{"compound": "In2OTi6", "space_group": "P-3m1, No. 164", "system": "(10-10) slab, 20.3 Å thick", "method": "r²SCAN", "work function Φ [eV]": 4.19}